DFT results

* zinc-blende GaAs in F-43m, interstitial Ir, charge +2, spin 1/2, about Cs symmetry, nucleus: As with 4 Ga at 2.45 to 2.46 Å, 6.16 Å from the atom with the most spin, mean of 2 alike: r2SCAN on HSE06 geometries (remark: the isotropic part lacks core polarization; in a test radical the isotropic part was over 25% off the all-electron value) ⁷⁵As isotropic hfcc 43.0 MHz, axial component T of the As-75 hyperfine tensor (A∥ = a<sub>iso</sub> + 2T) 6.36 MHz